Simulation summary

According to r²SCAN+SOC, holes in NaNbO3 in R3c has a 600 K Seebeck coefficient when doped to 1e+18 carriers per cubic centimeter of 875 uV/K, a 600 K Seebeck coefficient when doped to 1e+19 carriers per cubic centimeter of 677 uV/K, a 600 K Seebeck coefficient when doped to 1e+20 carriers per cubic centimeter of 478 uV/K and a 600 K Seebeck coefficient when doped to 1e+21 carriers per cubic centimeter of 279 uV/K.
At the r²SCAN+U level, MnTaO4 in C2/m (at 300 K) shows a median heat-carrier speed in the least thermally conductive direction of 2.3 km s⁻¹ and a median lifetime of heat-carrying phonons along the direction of lowest thermal conductivity of 11 ps.
At the DFT-r2SCAN level, orthorhombic NaNpO2(CO3) in Pmn21, orthorhombic shows a high-frequency edge of the phonon DOS of 1612 cm-1, an ω_LO,max at Γ of 1608 cm-1, a phonon band center of 454 cm-1, a Debye temperature θ_D from the average phonon frequency of 870 K, a largest phonon band gap of 298 cm-1 and a vibrational zero-point energy of 84.4 meV atom⁻¹.
According to r²SCAN+SOC, electrons in the conduction band of rhombohedral ScCl3 (scandium chloride) in R-3, rhombohedral (remark: The electrons are so heavy that they may hop rather than move in bands, which the calculation assumes) has a maximum S²σ/τ at 300 K of 22 ×10¹⁰ W/(m K² s), a maximum S²σ/τ at 600 K of 24 ×10¹⁰ W/(m K² s) and a maximum S²σ/τ at 900 K of 22 ×10¹⁰ W/(m K² s).